Calculated properties

We ran r²SCAN on GaScBN3 (space group P3m1) and found that its E_form is -0.74 eV/atom.
We ran SevenNet-l3i5 (machine-learned potential) on Co2ZrSi2 (space group I4/mmm) and found that its E_form is -0.83 eV/atom.